{"formula": "GeNi2Sb", "sg": "#51", "xc": "r2SCAN", "volume [Å³ per atom]": 15.4}